{"compound": "tetragonal ordered Ge0.2Sn0.8S0.4Te0.6", "space_group": "I4mm, tetragonal", "method": "GGA-PBEsol", "volume [Å³ per atom]": 27.4}
{"compound": "trigonal ordered Al0.5In0.5GaO3", "space_group": "P-3m1, trigonal", "method": "GGA-PBE", "c33 [GPa]": 284.5, "c44 [GPa]": 94.09, "Poisson's ratio from the Hill-averaged bulk and shear moduli": 0.325, "longitudinal sound velocity vl (polycrystalline) [km/s]": 6.973, "transverse acoustic velocity vT in polycrystalline form [km/s]": 3.551, "Debye temperature from elastic constants [K]": 531.8}
{"compound": "ZnGeBr6", "system": "atomically thin sheet", "method": "DFT-LDA", "electron affinity [eV]": 5.54}
{"compound": "trigonal Si3Ge2Sn", "space_group": "P3m1, trigonal", "system": "uniaxially strained by +0.5% along [0001]", "method": "CHGNet 0.3.0 (machine-learned potential)", "volume [Å³ per atom]": 23.7}
{"compound": "trigonal Ga2AlAs3", "space_group": "P3m1, trigonal", "system": "(10-10)-plane biaxial strain: -2.4%", "method": "GFN1-xTB (tight binding)", "strain energy Es [meV/atom]": 9.561, "mean biaxial stress (tension positive) [GPa]": -2.822}
{"compound": "monoclinic ordered ZnS0.75Te0.25", "space_group": "Cm, monoclinic", "system": "P = 4 GPa", "method": "HSE06@PBE", "calculated bandgap energy [eV]": 1.87}
{"compound": "rhombohedral ordered Mg0.2Zn0.8S0.8Se0.2", "space_group": "R3m, rhombohedral", "system": "(10-10)-plane biaxial strain: +0.75%", "method": "GGA-PBEsol", "volume [Å³ per atom]": 20.7}
{"compound": "ordered Mo0.25W0.75Se2", "system": "atomically thin sheet, in-plane εxx = εyy = +3%", "method": "DFT-LDA", "strain energy Es [meV/atom]": 24.75, "mean in-plane stress (σxx + σyy)/2 (negative in compression) [N/m]": 4.167}
{"compound": "tetragonal BAl2N3", "space_group": "I-4m2, tetragonal", "method": "HSE06@PBE", "calculated direct band gap [eV]": 4.636}
{"compound": "monoclinic ordered Ge0.375Si0.625", "space_group": "Pm, monoclinic", "system": "uniaxially strained by -2.4% along [100]", "method": "Tersoff (force field)", "volume [Å³ per atom]": 20.7}
{"compound": "tetragonal CaPbRu2O6", "space_group": "P4/mmm, tetragonal", "method": "GGA-PBE", "heat of formation [eV per atom]": -1.32}
{"compound": "tetragonal ordered W0.5Mo0.5O3", "space_group": "P4mm, tetragonal", "system": "P = 9 GPa", "method": "GGA-PBEsol", "lattice parameter a [Å]": 5.242, "lattice parameter c [Å]": 3.861, "crystallographic density Dx [g/cm3]": 5.882, "mean NN distance [Å]": 1.805, "d_max from O to its first coordination shell [Å]": 1.879, "dilatation ΔV/V [%]": -4.858}